* freestanding (001)-oriented ZrO2 thin film 6 cation layers thick, cut from the ferroelectric orthorhombic Pca2_1 phase, polar axis c, 1×2 cell, with 1 × (O²⁻ added on the positive face and O²⁻ taken off on the negative face) per 53 Å² cell: one-shot HSE06 on r²SCAN+rVV10 orbitals and geometries (remark: not checked against measurements; it may have no barrier to the lower form; rough, as the bare film leaves this phase; only metastable) E(film with charges on its faces) − E(bare film), per charge pair 2.888 eV